Computed values

normal-density amorphous SiO₂ generated by bond switching, one CO molecule, at one cell's lowest site, centred 3.26 Å from the nearest atom of the undisturbed glass, closest contact C to O 3.13 Å by r²SCAN+rVV10 (remark: not checked against measurements; the glass is a bond-switching model) → solution energy E_sol (gas-phase reference, negative = bound) -0.33 eV, zero-point correction to the dissolution energy 0.03 eV
Si₂ON₂ (#36), Ptᵢ, in the growth that favours it most, with chemical potentials relative to the elements of -0.31 eV for Pt by r²SCAN with HSE06 band edges (remark: a lower state may be missing; not checked against measurements) → E_form at the VBM (q = +1) 2.29 eV, E_form at the VBM (q = 0) 4.80 eV, E_form at the VBM (q = -1) 9.46 eV, E_form at the VBM (q = -2) 13.72 eV, defect formation energy at mid-gap 4.80 eV
SiBr₂N(CH₃)₂* → SiBrN(CH₃)₂* + Br* on the Si-terminated C54-TiSi₂(111) surface by harmonic transition-state theory on rev-vdW-DF2 (remark: this method missed its lab check on barriers) → 200 °C forward rate constant, log10(k/s⁻¹) 8.1, 300 °C forward rate constant, log10(k/s⁻¹) 8.9, 400 °C forward rate constant, log10(k/s⁻¹) 9.5, common logarithm of the rate constant of the back reaction in s⁻¹ per site, at 300 °C and unit coverages 9.7
reaction Sc(N(CH3)2)3(g) + 3 [Al(CH3)2Cl]2(g) + 3 H2(g) → Al3Sc(s) + 3 Al(CH3)Cl2(g) + 3 HCN(g) + 12 CH4(g) by rev-vdW-DF2 (remark: this method missed its lab check, putting depositions too far uphill) → reaction energy without zero-point or thermal corrections 1.32 eV, reaction free energy at 200 °C with each gas at 1 bar -5.76 eV, reaction free energy at 300 °C with each gas at 1 bar -7.19 eV, reaction free energy at 400 °C with each gas at 1 bar -8.58 eV
monoclinic HfO₂ (#14), Oᵢ, in its lowest form at each charge by DD-r²SCAN (remark: not checked against measurements) → lowest of the three principal elastic dipole components, charge -2, Fermi level pinned to the VBM (positive = lattice dilation) 0.4 eV, middle principal elastic dipole moment at charge -2, Fermi level at VBM (sign convention: positive expands the crystal) 1.2 eV, highest elastic dipole principal value for the defect with charge -2, Fermi level at the top of the valence band (expansion positive) 12.9 eV
InGaZnO₄ with an amorphous structure, H atom (neighbours In at 1.87 Å (which has 5 O), Ga at 1.87 Å (4 O); nearest O at 2.49 and 2.68 Å) at interstitial H (charge -1; as H on metal; nearest metals Ga at 1.9 Å, In at 1.9 Å, Ga at 3.2 Å, Ga at 3.2 Å and Ga at 3.4 Å) by LAK on r²SCAN geometries (remark: such values missed their lab check, which had only other elements; a learned potential made the glass; usually not the lowest form at this charge; includes a lasting rearrangement of the glass) → ²H NMR quadrupolar coupling parameter C_Q 0.054 MHz, asymmetry ηQ of the quadrupole coupling tensor 0.22
fluorine-on-oxygen substitutional defect in amorphous indium-gallium-zinc oxide (In:Ga:Zn molar ratio of 1:1:2), at an O site originally bonded to In at 2.04 Å, Zn at 2.07 Å, Zn at 2.10 Å, In at 2.17 Å by HSE (remark: a learned potential made the glass; not checked against measurements; one site in one model) → (+1/-1) level's depth below the conduction band minimum -0.14 eV
the transition state of the gas-phase ligand exchange Ti(CH3)Cl3 + SiH2Cl2 → TiCl4 + SiH2ClCH3, singlet path by ωB97X-D3(BJ) → magnitude of the imaginary vibrational frequency 155 cm-1, length of the additional Ti-Si bond between the two reactants 2.63 Å, Mayer bond order for the additional inter-reactant Ti-Si bond 0.37, length of the additional Ti-H bond between the two reactants 2.00 Å, Mayer bond order for the additional inter-reactant Ti-H bond 0.26, Hirshfeld fragment charge (first reactant) -0.03 e
amorphous In-Ga-Zn-O (In:Ga:Zn = 2:1:2), Zn atom (bonded to 5 O; 3.77 Å from the defect) at interstitial H (charge +1; as a hydroxyl; nearest metals In at 2.5 Å, Ga at 2.7 Å, In at 2.7 Å, In at 2.9 Å and Ga at 2.9 Å) by HSE06 on r²SCAN geometries (remark: such values missed their lab check; a learned potential made the glass) → ⁶⁷Zn quadrupole coupling C_Q (eQV_zz/h) 26.7 MHz
amorphous indium gallium oxide (In:Ga = 3:1 in atomic ratio) with interstitial hydrogen, 180-atom sample no. 4 by HSE (remark: a learned potential made the glass; not checked against measurements; the RPA puts such levels lower in energy; the trap may ionise in a larger cell) → +1/-1 transition level depth below the conduction band edge, from the global-minimum site of each charge state -0.90 eV
reaction IrI₃⁺(g) → IrI₂(g) + I⁺(g) by ωB97M-V//ωB97X-D3(BJ) (remark: not checked against measurements; includes a large, rough spin-orbit shift; a ground state's spin is unsure) → ΔE of dissociation at 0 K 3.14 eV
IrCl₃ on Ir(111) by optB88-vdW//rev-vdW-DF2 (remark: the same calculation in rev-vdW-DF2 missed its lab check) → surface binding energy of the adsorbate, Eb (negative if bound) -4.57 eV, E_f [reference phases: Ir(s), HCl(g), H₂(g)] -1.52 eV